Calculated properties

rev-vdW-DF2 on r²SCAN+rVV10 geometries gives free-standing monolayer 1H-MoS2 with one Nb_Mo substitutional defect and one adsorbed Ca atom (remark: the same calculation in r2SCAN+rVV10 missed its lab check) a binding energy (at its deepest site, against the free atom, positive if bound) of 3.10 eV, an energy relative to the free atom (at the transition state for passing through) of 4.53 eV, an energy relative to an adatom on the pristine sheet (at its deepest site) of -1.75 eV and an energy relative to an adatom on the pristine sheet (at the transition state for passing through) of 5.89 eV. RPBE//r²SCAN+rVV10 gives the reaction Si* + F* + CH3SH(g) → Si(SCH3)* + HF(g) at a top Si atom (originally bonded to 3 N and 1 F) on β-Si3N4(0001) slab whose surface carries 6.0 F atoms and 6.0 NH species per nm² (in-plane supercell area: 1.50 nm2) (remark: not checked against measurements) a reaction energy of the ligand's uptake of 1.17 eV. HSE06 hybrid DFT gives interstitial C in monoclinic zirconium dioxide (space group P21/c) (net magnetization 1 μB (q = -3), 0 μB (q = -4), metastable geometry for q = -4) (remark: one charge is never the lowest (negative U); the same atoms are lower as another defect) a mass-weighted displacement ΔQ between the charge states (-3/-4) of 5.89 amu^½ Å and a largest displacement of an atom between the charge states (-3/-4) of 0.47 Å. transition-state theory with Eckart tunneling on PW6B95-D3(BJ)//ωB97X-D3(BJ) predicts that W(CH3)6 + Si2H6 → W(SiH3)(CH3)5 + SiH3CH3 (silylation, gas phase) (remark: not checked against measurements; part of the path wasn't followed, so the barrier may be higher) has a log10 of the rate constant in cm³ molecule⁻¹ s⁻¹ (100 °C, high-pressure limit) of -32.6, a log10 of the rate constant in cm³ molecule⁻¹ s⁻¹ (200 °C, high-pressure limit) of -29.3, a log10 of the rate constant in cm³ molecule⁻¹ s⁻¹ (300 °C, high-pressure limit) of -27.2 and a log10 of the rate constant in cm³ molecule⁻¹ s⁻¹ (400 °C, high-pressure limit) of -25.7. DD-PBE0 predicts that H_i defect in amorphous Ga-Zn oxide, cation ratio Ga:Zn = 1:2 (electron chemical potential at the CBM, ½H2 as the reservoir) (remark: a learned potential made the glass; the activation energy is too high, to judge by measurements) has a standard deviation over samples of the lowest formation energy plus long-range migration barrier (charge +1) of 0.09 eV. RPBE//rev-vdW-DF2 predicts that CH3CHI adsorbed on Ru(0001) precovered with 1.9 (Cp) per nm² (1.59 nm² cell) (remark: the same calculation in rev-vdW-DF2 missed its lab check on clean surfaces; an adsorbed state may be short-lived; the clean surface's cell may differ in width) has a change in adsorption energy from the clean surface (positive if weaker) of 0.16 eV. PBE0-D3(BJ) on r²SCAN+rVV10 geometries predicts that the reaction Si-CH3 + H2S → Si-SH + CH4 of one molecule with one Si-CH3 bond in porous organosilicate glass (SiCOH) with two methyl groups to three Si (modelled as Si27C18O45H54) (at one 1.84 Å bond picked for a low transition state, with the attacked Si bonded to 3 O and 1 C, and the leaving C to 3 H and 1 Si at angles of 111°, 111° and 112° to the bond) (remark: barely checked against measurements; the glass is a bond-switching model; probably about 0.2 eV too low, to judge by coupled cluster on molecules) has a transition-state energy (relative to the free gas and the empty glass) of 2.10 eV and an activation barrier (from the molecule's lowest state beside the bond) of 2.47 eV. optB88-vdW//rev-vdW-DF2 gives the reaction MoCp2Cl2* + Zn* → MoCp2Cl* + ZnCl* on Mo(110) (remark: the same calculation in rev-vdW-DF2 missed its lab check; the barrier may be far too high, as the path may not begin at the reactant's lowest pose; DFT didn't follow the whole path) an activation barrier from the separately adsorbed reactants of 1.62 eV. DD-RSH-CAM predicts that interstitial Si in cubic ordered Ga0.25Al0.75P (space group P-43m) (atomically ordered alloy) (remark: a lower state may be missing; a charge may not be stable; a further charge may be stable; this method missed its lab check) has a lowest stable charge of -2 e. r²SCAN+rVV10 predicts that the band of the antisymmetric Si-O stretch of OH bonded to Si (mixed with the Si-O stretch of O bonded to Hf and Si; 2 modes per cell) at the reacting site before the step O-H* + (O)2Hf(NEtMe)2* → (O)3Hf(NEtMe)* + HNEtMe (earlier: Hf(NEtMe)4 binds at O-H and loses NEtMe as HNEtMe, then the grafted group loses NEtMe as HNEtMe to another O-H) on amorphous SiO2 with 4.1 OH per nm² (1.5 nm² cell) (remark: such values missed their lab check in r2SCAN+rVV10; one small patch, and a learned potential made the glass) has a harmonic wavenumber (intensity-weighted mean) of 1025 cm-1 and a harmonic wavenumber with D in place of H of 1017 cm-1. PBE0-D3(BJ) on r²SCAN+rVV10 geometries predicts that one N2 molecule in borosilicate glass with four B to 15 Si (modelled as Si30B8O72) (at one cell's lowest site, centred 3.4 Å from the nearest atom of the undisturbed glass, closest contact N to O 3.21 Å) (remark: not checked against measurements; the glass is a bond-switching model) has a solution energy (from the free gas, negative if bound) of -0.29 eV. r²SCAN-D4//ωB97X-D3(BJ) predicts that the gas-phase dissociation Co(CO)2(NO)(PMe3) → Co(CO)(NO)(PMe3) + CO (remark: not checked against measurements) has a bond dissociation energy at 0 K of 2.16 eV. LAK on r²SCAN geometries predicts that heavily magnesium-doped AlP (F-43m, 1.5×10²¹ dopant atoms/cm³ on 6.25% of the aluminum sites) (periodically repeated neutral dopants, lattice constants fixed at the undoped r2SCAN values, no SOC) (remark: not checked against measurements) has a Fermi level below the valence band edge (undoped host with as many holes in rigid bands) of 0.206 eV and a density of states at the Fermi level (undoped host with as many holes in rigid bands) of 1.1e+22 per eV per cm³. ωB97X-D3(BJ) gives the reaction of BI(CH3)2 with HI to form BI2CH3 and CH4 in the gas phase a B-I distance (new bond in the first product) of 2.11 Å, a B-I Mayer bond order (new bond in the first product) of 1.31, a Hirshfeld charge on the B in the first product of 0.09 e, a H-C distance (new bond in the second product) of 1.10 Å and a H-C Mayer bond order (new bond in the second product) of 1.00. DD-RSH-CAM predicts that substitutional Pd on the Mg site in cubic ordered Mg0.75Cd0.25Te (space group P-43m) (atomically ordered alloy) has a highest stable charge of 1 e and a lowest stable charge of -2 e. HSE06 on r²SCAN geometries predicts that an O atom (bonded to 3 Ga; to 1 In and 2 Ga without the defect; 2.10 Å from the defect) at an O vacancy holding one H (charge -1; as H on metal; the missing O was bonded to 3 Ga; nearest metals Ga at 1.8 Å, Ga at 1.8 Å, Ga at 2.6 Å, Ga at 3.4 Å and Ga at 3.5 Å) in a-In-Ga-O (cation ratio In:Ga = 1:5) (remark: such values missed their lab check; a learned potential made the glass; metals trap two of the electrons, and in HSE06 such forms are almost never as stable as charge +1; includes a lasting rearrangement of the glass) has a quadrupole coupling C_Q of ¹⁷O of 4.67 MHz. r²SCAN+rVV10 predicts that a top Ti atom (originally bonded to 5 O) carrying 1 tfac (the surface has 1 H on its O atoms; tfac = trifluoroacetylacetonate) on clean anatase TiO2(101) (in-plane supercell area: 1.55 nm2) has a Bader charge of the Ti atom of 2.35 e, a total Bader charge of the ligands of -0.67 e, an outward displacement of the Ti atom of 0.07 Å, a length of the Ti atom's shortest bond to the surface of 1.86 Å and a number of the Ti atom's remaining bonds to the surface of 4. HSE06 hybrid DFT gives substitutional As on the Zn site in wurtzite zinc(II) oxide (space group P63mc) (net magnetization 1 μB (q = +2), 0 μB (q = +1)) (remark: one charge is never the lowest (negative U); such values missed their lab check) a relaxation energy (charge +2, from the geometry of charge +1) of 1.42 eV and a relaxation energy (charge +1, from the geometry of charge +2) of 1.24 eV. DFT (PBEsol) gives a single Ir adatom on monolayer MoS2 (remark: the same calculation in r2SCAN+rVV10 missed its lab check on metal adatoms) an adsorption energy from the free atom (negative if bound) of -4.089 eV. HSE06 on r²SCAN geometries gives an O atom (bonded to 3 In and 1 Ga; 2.82 Å from the defect) at an O vacancy (charge +2; the missing O was bonded to 4 In; nearest metals In at 2.4 Å, In at 2.4 Å, In at 2.6 Å, In at 2.7 Å and Ga at 3.3 Å) in amorphous oxide with a metal composition of In:Ga:Zn = 3:2:1 (remark: such values missed their lab check; a learned potential made the glass; includes a lasting rearrangement of the glass) a quadrupole coupling C_Q of ¹⁷O of 1.89 MHz. r²SCAN+rVV10 predicts that the ligand transfer F* + AlCl3 → Cl* + AlFCl2, which hands Cl to a top Ga atom (originally bonded to 5 F) on GaF3(01-12), fivefold site (in-plane supercell area: 2.01 nm2) (remark: not checked against measurements) has an adsorption energy before reaction (negative if bound) of -2.57 eV. HSE06 hybrid DFT gives a N-on-O antisite defect complexed with an O-on-N antisite defect in sinoite (disilicon dinitride oxide) (+1 charge state, S = 1/2, symmetry close to C1) a net spin on all the N atoms of 0.98 electrons, a net spin on all the O atoms of 0.01 electrons and a net spin on all the Si atoms of 0.01 electrons. HSE06 hybrid DFT predicts that substitutional Co on the Zn site in zinc blende ZnS (space group F-43m) (chemical potentials referenced to the elemental phases) (remark: a hybrid suits this metal reservoir poorly; not checked against measurements) has a formation energy with Fermi level in mid gap of 0.08 eV, a most stable charge with Fermi level in mid gap of 0.00 e, a formation energy with Fermi level at valence band top (charge 0) of 0.08 eV and a formation energy with Fermi level at valence band top (charge -1) of 3.11 eV. ωB97X-D3(BJ) gives the transition state of the gas-phase protolysis Co(EtCp)2 + N2H4 → Co(NH2NH)(EtCp) + EtCpH (doublet path; EtCpH: 1-ethylcyclopentadiene) a magnitude of the imaginary frequency of 551 cm-1, a total Hirshfeld charge on the first reactant's atoms of 0.07 e and a net spin population on the first reactant's atoms of 1.03.